crystal	system	theory	remark	bond dissociation energy at 0 K [eV]
dissociation of OsOCl into OsO and Cl in the gas phase	-	B2GP-PLYP-D3(BJ)//ωB97X-D3(BJ)	not checked against measurements; a ground state's spin is unsure; lacks the spin-orbit correction	4.53
gas-phase dissociation TiCl3(acac) → TiCl3 + acac	acac: acetylacetonato	B2GP-PLYP-D3(BJ)//ωB97X-D3(BJ)	not checked against measurements	4.11
gas-phase dissociation Mo(NtBu)2H2 → Mo(NtBu)H2 + NtBu	-	PBE0-D3(BJ)//ωB97X-D3(BJ)	not checked against measurements; the double hybrid and the other functionals disagree	4.91
gas-phase Mo(NH₂)₄ fragmentation yielding Mo(NH₂)₃ and NH₂	-	r²SCAN-D4//ωB97X-D3(BJ)	not checked against measurements	2.81
the gas-phase dissociation SnF2Cl → SnF2 + Cl	-	CCSD(T)//ωB97X-D3(BJ)	not checked against measurements	1.49
gas-phase RuH₂(CO)₄ fragmentation yielding RuH₂(CO)₃ and CO	-	B2GP-PLYP-D3(BJ)//ωB97X-D3(BJ)	not checked against measurements	1.67
dissociation of MoH(CO)₅ into Mo(CO)₅ and H in the gas phase	-	B2GP-PLYP-D3(BJ)//ωB97X-D3(BJ)	not checked against measurements	1.37
gas-phase ZnCl(NiPr₂) fragmentation yielding ZnCl and NiPr₂	-	PBE0-D3(BJ)//ωB97X-D3(BJ)	not checked against measurements	2.88
dissociation of MoO₂(OH)₂ into MoO(OH)₂ and O in the gas phase	-	B2GP-PLYP-D3(BJ)//ωB97X-D3(BJ)	not checked against measurements; a ground state's spin is unsure	6.82
gas-phase CoO(OH)₂ fragmentation yielding CoO(OH) and OH	-	CCSD(T)//ωB97X-D3(BJ)	not checked against measurements; some of this molecule's thresholds have a large triples correction	2.42
gas-phase dissociation MoO2(Me-amd) → MoO2 + Me-amd	Me-amd: N,N'-dimethylacetamidinato	ωB97M-V//ωB97X-D3(BJ)	not checked against measurements	5.08
the gas-phase dissociation CCl2BrI → CClBrI + Cl	-	B2GP-PLYP-D3(BJ)//ωB97X-D3(BJ)	not checked against measurements	2.81
the gas-phase dissociation IrHCl → IrCl + H	-	r²SCAN-D4//ωB97X-D3(BJ)	not checked against measurements	2.89
dissociation of CClBrI into CClBr and I in the gas phase	-	CCSD(T)//ωB97X-D3(BJ)	not checked against measurements	1.58
the gas-phase dissociation Mo(MeCp)(CO) → Mo(MeCp) + CO	-	PBE0-D3(BJ)//ωB97X-D3(BJ)	not checked against measurements; a ground state's spin is unsure	2.43
the gas-phase dissociation Mo(C6H6)(CO)2 → Mo(C6H6)(CO) + CO	-	ωB97M-V//ωB97X-D3(BJ)	not checked against measurements; far from the other functionals	1.86